First-principles data

RPBE//rev-vdW-DF2 run on loss of one H atom from adsorbed MoHOF3 to the Mo(110) surface, leaving MoOF3* and H* finished: activation energy (E_a) relative to the adsorbed reactant state = 0.31 eV
RPBE//rev-vdW-DF2 run on reaction AlCpCl2* → AlCl2* + (Cp)* on Al/Ni-terminated NiAl(110) finished: activation energy (E_a) relative to the adsorbed reactant state = 0.55 eV, transition-state level on the energy profile, with the gas-phase reactant as zero = 0.24 eV
optB88-vdW//rev-vdW-DF2 run on dissociation of SiOC(CH3)(CHC(CH3)(O))* into acac* and Si* on Ru(0001), acac: acetylacetonate (remark: the same calculation in rev-vdW-DF2 missed its lab check) finished: activation energy (E_a) relative to the adsorbed reactant state = 0.42 eV
RPBE//rev-vdW-DF2 run on AlH3I(a) → AlH3(a) + I(a) on the Al-terminated (001) face of θ-CuAl2 finished: activation energy (E_a) relative to the adsorbed reactant state = 0.22 eV
optB88-vdW//rev-vdW-DF2 run on the reaction CHCHCHCCCHO* → CCHCHCCCHO* + H* on Rh(211) (remark: the same calculation in rev-vdW-DF2 missed its lab check) finished: activation energy (E_a) relative to the adsorbed reactant state = 0.50 eV
r2SCAN+rVV10//rev-vdW-DF2 run on loss of one H atom from adsorbed CH2CH2CH2C to the Ir(111) surface, leaving CHCH2CH2C* and H* (remark: the same calculation in rev-vdW-DF2 missed its lab check) finished: activation energy (E_a) relative to the adsorbed reactant state = 0.42 eV
optB88-vdW//rev-vdW-DF2 run on CH3C(C)(CH2)NH2* dissociation into CH3C(C)NH2* and CH2* on Co(0001) (remark: the same calculation in rev-vdW-DF2 missed its lab check) finished: activation energy (E_a) relative to the adsorbed reactant state = 0.44 eV
r2SCAN+rVV10//rev-vdW-DF2 run on bond scission in CH3C(C)(CH2)NH2* to give CH3C(CH2)NH2* and C* on a β-Mo2N(001) slab terminated by Mo and N atoms (remark: the same calculation in rev-vdW-DF2 missed its lab check) finished: activation energy (E_a) relative to the adsorbed reactant state = 0.81 eV
RPBE//rev-vdW-DF2 run on elementary step Mo(cyclo[CCHCHCHCH])* → Mo* + cyclo[CCHCHCHCH]* over Mo3Si(110) with Si termination (remark: a much lower path may exist) finished: activation energy (E_a) relative to the adsorbed reactant state = 2.42 eV
optB88-vdW//rev-vdW-DF2 run on the reaction Ru(acac)3* → Ru(CH3C(O)CC(CH3)O)(acac)2* + H* on Ru/Si-terminated CsCl-type RuSi(110), acac: acetylacetonate (remark: the same calculation in rev-vdW-DF2 missed its lab check; the barrier may be too low, as DFT didn't follow the whole path) finished: activation energy (E_a) relative to the adsorbed reactant state = 0.88 eV, transition-state level on the energy profile, with the gas-phase reactant as zero = -0.44 eV
rev-vdW-DF2 run on loss of fluorine from Al(CH3CH(CH2)CH3)2F* to form Al(CH3CH(CH2)CH3)2* and F* on aluminum-terminated Al3Ta(110) (remark: this method missed its lab check; the top lies below the separated reactants or products) finished: activation energy (E_a) relative to the adsorbed reactant state = 0.65 eV, transition-state level on the energy profile, with the gas-phase reactant as zero = -1.28 eV
RPBE//rev-vdW-DF2 run on SiF2* dissociation to SiF* + F* on Si-terminated IrSi(011) (cell axes ordered b < a < c) finished: activation energy (E_a) relative to the adsorbed reactant state = 0.45 eV, transition-state level on the energy profile, with the gas-phase reactant as zero = -1.85 eV